Calculated properties

compound  space group  functional  heat of formation [eV atom⁻¹]
orthorhombic MgZnSiO4  Pnma, No. 62  HSE06  -2.52
cubic K24Mg3AlI32  Fm-3m, No. 225  r2SCAN+rVV10  -1.53
orthorhombic FeVSi2O6  Pna2_1, No. 33  r2SCAN+U  -2.62
tetragonal MgIn30MoO32  P4mm, No. 99  r2SCAN  -1.54
rhombohedral Rh6Pt3Sn  R-3m, No. 166  r2SCAN  -0.11
rhombohedral K2Th5Sb6  R-3m, No. 166  r2SCAN+rVV10  -0.94
orthorhombic Hf  Amm2, No. 38  r2SCAN  0.21
hexagonal HfFe2Be3  P6/mmm, No. 191  r2SCAN  -0.11
trigonal TaMoC  P31m, No. 157  r2SCAN  -0.42
B3As2P  Cmc21  r2SCAN  -0.21
Ca5(PO4)3Br  P63/m  HSE06  -2.97
orthorhombic GdYFe2O6  Pmc2_1, No. 26  HSE06  -2.73